Computed values

According to r2SCAN+SOC, Rb2AuI (space group #63) has a theoretical direct band gap of 0.544 eV.

At the hybrid DFT (HSE06) level, CsPbSb (space group #160) shows a theoretical direct band gap of 0.675 eV.

According to hybrid DFT (HSE06), CsIrSe2 (space group R3m) has a theoretical direct band gap of 2.181 eV.

At the HSE06@PBE level, KNa2Sb (space group #225) (+1.6% (001) biaxial strain) shows a theoretical direct band gap of 1.327 eV. As measured, KNa2Sb (cubic, Fm-3m) has a band gap of 1.0 eV (p-type photocathode).